Computed values

- ZnRhF6 (space group R-3): DFT (PBEsol) formation energy -1.79 eV/atom
- MoCo2CuAl4 (space group R-3m): PBEsol+DMFT largest lasting moment of a d shell in the paramagnet 0.289 μB, largest instantaneous moment of a d shell 1.731 μB, mass enhancement of the quasiparticles 1.304
- Cu2SnO2Te (space group Imm2): DFT (PBEsol) (remark: doubtful: it relaxed to a cell whose proportions differ from the given one's by over 8%) theoretical band gap 0.00 eV
- AlGaSSe2 (space group Imm2): SG4 theoretical band gap 1.88 eV
- In2MnZr2S6 (space group C2/m): DFT (PBEsol) theoretical band gap 0.00 eV
- SrMoWS6 (space group C2): PET-OMAD-S (machine-learned potential) volume 23.0 Å³/atom
- Ca3MgO (space group Pm-3m): HSEsol+SOC lowest optical phonon at the zone centre (negative if imaginary) 156.7 cm⁻¹
- Hg4ZnSeTe4 (space group I-4m2), -1% biaxial strain in the (001) plane: DFT (r2SCAN) lattice constant a 4.484 Å, lattice constant c 32.50 Å, density 7.406 g/cm³, mean distance to the nearest neighbour 2.742 Å, shortest distance from Te to its first shell of neighbours 2.671 Å, longest distance from Te to its first shell of neighbours 2.833 Å
- trigonal Se (space group P3121): r2SCAN+D3(BJ) density 4.854 g/cm³, mean distance to the nearest neighbour 2.384 Å, lattice constant a 4.317 Å, lattice constant c 5.021 Å, shortest distance from Se to another atom 2.384 Å; vs expt.: density = 4.809 g/cm³ (gray, hexagonal), a = 4.364, c = 4.959 Å (trigonal (A8))
- Nb4CrCuB4 (space group P4/m): hybrid DFT (HSE06) bulk modulus 266 GPa
- AlGaP2Te4Se4 (space group P1): HISS theoretical band gap 1.73 eV
- IrIn2 (space group Fddd): DFT (PBEsol) volume 19.6 Å³/atom